Simulation summary

| compound | symmetry | method | remark | result |
|---|---|---|---|---|
| TaLaSrBaO<sub>6</sub> | R3 | MS1 | - | hole conductivity effective mass (directional harmonic mean) 2.106 mₑ; enthalpy of mixing ΔH<sub>mix</sub> from the R-3 end members Ba<sub>2</sub>LaTaO<sub>6</sub> and Sr<sub>2</sub>LaTaO<sub>6</sub> 3.955 meV atom⁻¹ |
| ordered CoSi<sub>0.75</sub>Ge<sub>1.25</sub> | P-43m | LAK | doubtful: it includes the strain energy of another functional's geometry | enthalpy of mixing ΔH<sub>mix</sub> from the Fm-3m end members CoSi<sub>2</sub> and CoGe<sub>2</sub> 45.98 meV atom⁻¹ |
| Ti2NbC2Si | P-6m2 | r²SCAN | - | bulk resistivity at room temperature 56.6 μΩ cm |
| WNi3Ga2 | P4/mmm | SevenNet-0 (machine-learned potential) | doubtful: it relaxed to a cell whose proportions differ from the given one's by over 8%; without LO-TO splitting | highest phonon wavenumber at q = 0 (without LO–TO splitting) 224 1/cm |